{"formula": "CsTlCeBr6", "sg": "P-31c", "xc": "r2SCAN+rVV10", "principal EFG component V_zz at the Cs site [×10²¹ V/m²]": 3.28, "asymmetry parameter of the electric field gradient at Cs": 0.00, "magnitude of C_Q(Cs) [MHz]": 0.272, "max. NQR freq. (Cs) [MHz]": 0.058, "principal EFG component V_zz at the Tl site [×10²¹ V/m²]": 3.90, "asymmetry parameter of the electric field gradient at Tl": 0.00}
{"formula": "Ca2NH", "sg": "#227", "xc": "DFT (r2SCAN)", "principal EFG component V_zz at the Ca site [×10²¹ V/m²]": 2.85, "asymmetry parameter of the electric field gradient at Ca": 0.00, "magnitude of C_Q(Ca) [MHz]": 2.81, "max. NQR freq. (Ca) [MHz]": 0.603, "principal EFG component V_zz at the N site [×10²¹ V/m²]": -1.11, "asymmetry parameter of the electric field gradient at N": 0.00}